Computed values

We ran the study of doping limits (r2SCAN, against HSE06's band edges) on ordered In0.25Ga0.75N in P63mc, hexagonal and found that its p-type pinning level E_pin − E_VBM is 0.04 eV, its n-type Fermi-level limit below EC is -1.52 eV and its larger of the n-type and p-type doping limits is 0.04 eV.